the gas-phase dissociative ionization e⁻ + GeMe2(CF3) → GeMe2⁺ + CF3 + 2 e⁻ was studied in CCSD(T)//ωB97X-D3(BJ) (remark: not checked against measurements), where its minimum energy thermochemically required for the reaction at 0 K equals 10.10 eV.